DFT results

PET-MAD-S 1.6 (machine-learned potential) predicts that monoclinic SnPtS2TeSe in Pm, monoclinic (remark: doubtful: it includes the strain energy of another functional's geometry) has an energy relative to the composition-weighted average of SnPtS2Se2 and SnPtS2Te2 in their P3m1 forms of 4.809 meV per atom.

PBEsol gives a (0001) slab of hexagonal RbMo3Te3 in P6_3/m, hexagonal (film thickness 4.6 Å) a mean nearest-neighbor separation of 2.773 Å, a film thickness (nucleus to nucleus) of 2.434 Å and a shortest interatomic distance of 2.575 Å.

PET-MAD-S 1.6 (machine-learned potential) gives the (110) surface of InAlN2 in I-42d (5.0 Å film) a surface energy of 1.98 J m-2.

PBEsol predicts that neutral Si on the C site (site 2 of 3) in a sheet of PbSi3C3Sn (relative to the pure elements, supercell of 32 atoms) has an energy of formation of 2.42 eV.